Crystal, Case, Method, Remark, "F 1s core ionization energy (relative to the vacuum level of the surface with no adsorbate, calibrated using one experimental peak) [eV]"
surface-fluorinated (1̄11)-oriented monoclinic HfO₂ (fluorine areal density 18.3 nm⁻²), "F atom (bonded to W; F-W 1.83 Å; one of 4 alike) of intact adsorbed WF6, θ = 0.76 nm⁻²", r²SCAN ΔSCF on r²SCAN+rVV10 geometries, "its lab check passed, but had no case like this; the surface is metastable, as it has a lower form; a bond of the surface opens", 693.27